Computed values

NH3(ads) → NH2(ads) + H(ads) on acetylacetonate-covered Ru(10-15) (1.8 ligands/nm²), 1.69 nm² cell, acac: acetylacetonate | rev-vdW-DF2 | N-H bond length in the transition state (breaking bond) 1.37 Å | imaginary frequency of the transition state (magnitude, rigid slab) 1202 cm⁻¹ | total net Bader charge of the adsorbed species in the TS geometry -0.09 e | ΔZPE‡ (forward) -0.18 eV
surface reaction NH3* + Cl* → NH2* + HCl* on the Al-terminated Ni2Al3(10-11) surface | rev-vdW-DF2 | N-H bond length in the transition state (breaking bond) 1.78 Å | d(H–Cl) at the transition state for the incipient bond 1.37 Å | imaginary frequency of the transition state (magnitude, rigid slab) 164 cm⁻¹ | total net Bader charge of the adsorbed species in the TS geometry -0.93 e | ΔZPE‡ (forward) -0.14 eV
elementary step Mo(NH)I* → Mo(HI)N* on β-Mo2N(001) with Mo/N termination | rev-vdW-DF2 (remark: a lower path, on which other bonds change too, may exist) | N-H bond length in the transition state (breaking bond) 2.02 Å | d(I–H) at the transition state for the incipient bond 1.68 Å | imaginary frequency of the transition state (magnitude, rigid slab) 477 cm⁻¹ | total net Bader charge of the adsorbed species in the TS geometry -0.43 e | ΔZPE‡ (forward) -0.14 eV